Computed values

fluorinated wurtzite ZnO(10-10), with 11.9 F per nm², ligand transfer F* + BCl3 → Cl* + BFCl2, which hands Cl to a top Zn atom (originally bonded to 4 F and 1 O; already with 1 Cl in place of as many F), 1.34 nm² cell | HSE06-D3(BJ)//r2SCAN+rVV10 (remark: not checked against measurements; the surface is metastable, as it has a lower form) | energy of the most strongly bound state found (relative to the separated reactants) -1.98 eV | reaction energy (from the most strongly bound state found to the separated products) 0.89 eV
(0001) face of 4H-SiC fully covered with OH, one on each surface Si atom, ordered monolayer of the aminosilane C15H36N2Si (O-H* + R-SiMe2(NMe2) → O-SiMe2R* + HNMe2, R = 11-aminoundecyl), packing density 2.44 molecules/nm², 1 per supercell | r2SCAN+rVV10 on rev-vdW-DF2 geometries (remark: this kind of calculation missed its lab check; on the hexagonally stacked one of this polytype's two terraces; such changes were mostly too negative; the uncoated slab has two close forms, which differ in work function) | change in work function on coating (the step in the vacuum level, with no band bending) 0.61 eV
Ta(110) + 4.3 Cl/nm² (adsorbed on the bare surface), reaction HCl(g) → Cl(surface) + 1/2 H2(g), surface unit cell of 0.92 nm² | rev-vdW-DF2//r2SCAN+rVV10 (remark: r2SCAN+rVV10 missed its lab check) | mean reaction energy (from zero up to this coverage) -2.49 eV
clean Mo(110), band of the bend of SiH bonded to four Mo (the higher in wavenumber of 2 such; one mode per cell) at the reacting site before the step SiH2* → SiH* + H* (earlier: SiH4 dissociates at its bond to H, then the fragment gives H to the face), 1.1 nm² supercell | rev-vdW-DF2 (remark: not checked against measurements) | infrared intensity (per cell, field normal to the surface) 2.4 km/mol
Ir(hfac)(CO)2 adsorbed on Ir(111) precovered with 23.0 B per nm², 1.61 nm² cell, hfac: hexafluoroacetylacetonate | optB88-vdW//rev-vdW-DF2 (remark: the same calculation in rev-vdW-DF2 missed its lab check on clean surfaces; the surface itself rearranges; the layer rearranges into a higher form than its reference, and a lower one may exist; the layer has a lower arrangement that the search missed; the search may have missed a lower arrangement of the layer) | adsorption energy (negative if bound) -3.73 eV | change in adsorption energy from the clean surface (positive if weaker) -0.89 eV
a-InZnO (In:Zn = 1:2), In atom (bonded to 5 O; 2.64 Å from the defect) at interstitial H (charge +1; as a hydroxyl; nearest metals Zn at 2.4 Å, Zn at 2.4 Å, Zn at 2.5 Å, Zn at 2.6 Å and In at 2.6 Å) | LAK on r2SCAN geometries (remark: such values missed their lab check, which had only other elements; a learned potential made the glass) | quadrupole coupling C_Q of ¹¹⁵In 372 MHz
monoclinic zirconium(IV) oxide, ($\mathrm{V_{O}}$ + $\mathrm{Ga_{Zr}}$) complex, charge 0, spin 1/2, on the O site with 3 Zr at a mean 2.09 Å, about C1 symmetry, nucleus: Ga with 5 O at 1.91 to 2.10 Å, part of the defect, 4.29 Å from the atom with the most spin | DD-PBE0 on HSE06 geometries (remark: this charge is never the stable one) | quadrupole coupling eQVzz/h of ⁶⁹Ga 28.6 MHz | net spin on the atom (in its Voronoi cell) 0.108 electrons
reaction Zr(N(CH3)2)4* + H* → Zr(N(CH3)2)3* + HN(CH3)2* on Al-terminated D023-ZrAl3(110) | harmonic transition-state theory on r2SCAN+rVV10//rev-vdW-DF2 (remark: the same calculation in rev-vdW-DF2 missed its lab check on barriers) | log10 of the forward rate constant in s⁻¹ (200 °C, per site at unit coverages) 0.1 | log10 of the forward rate constant in s⁻¹ (300 °C, per site at unit coverages) 2.4 | log10 of the forward rate constant in s⁻¹ (400 °C, per site at unit coverages) 4.1 | log10 of the backward rate constant in s⁻¹ (300 °C, per site at unit coverages) -2.6
intermediate of the ScF$_2$(H$_2$O)-NHSc(OH)$_2$(H$_2$O) + F⁻ reaction (Sc–N cleavage, aqueous, ScN cluster model), 3 further explicit waters, etchant at 1 mol/L, a path on which the metal first binds the new group; at this point: with the bond whole and a new group other than water on the metal | ωB97M-V/SMD//B3LYP-D4 | Sc-N Wiberg bond order (bond to the leaving group) 0.38 | intrinsic atomic orbital charge on the central Sc 1.41 e | intrinsic atomic orbital charge on the leaving N -1.04 e
zinc blende Si$_{0.5}$Ge$_{0.5}$, point defect $\mathrm{Au_{Si}}$, an ordered alloy, charge 0, spin 1/2, about Cs symmetry, nucleus: Si with 4 Ge at 2.40 to 2.42 Å, 4.5 Å from the atom with the most spin, mean of 2 alike | HSE06 (remark: not the lowest state that a search found; the ground state is unsure; sensitive to the k-mesh) | net spin on the atom (in its Voronoi cell) 0.009 electrons | net s spin on the atom (in its PAW sphere) 0.001 electrons | net p spin on the atom (in its PAW sphere) 0.005 electrons | net d spin on the atom (in its PAW sphere) -0.001 electrons
gas-phase reaction SiCl$_3$I + HI → SiCl$_2$I$_2$ + HCl | CCSD(T)//ωB97X-D3(BJ) (remark: the same calculation in ωB97M-V missed its lab check on activation energies; its basis overbinds saddles with such heavy atoms, so the barrier is probably too low) | activation enthalpy at 298 K (from separated reactants, singlet path) 179.9 kJ/mol
GaN(0001), with three F for every four top Ga atoms, etch step *GaF + *N + HF(g) + H2O(g) → *GaF-F + *N-H + H2O(g), where F is shared with Ga (HF splitting its H-F bond over GaF and N, with H2O as the proton's relay), at a site where one N atom starts bonded to Ga at 1.95, Ga at 1.97, Ga at 1.98, Ga at 1.99 Å, 1.05 nm² cell | rev-vdW-DF2//r2SCAN+rVV10 (remark: not checked against measurements; a barrierless path may exist; a higher saddle may lie on the way; a lower path may exist; other bonds change too; the barrier may be largely the molecule's release from another site; the polar slab has an unscreened field; the product isn't quite the equation's; the saddle covers only a later part of the step; the saddle covers only part of the step) | reverse barrier (from the adsorbed products) 1.24 eV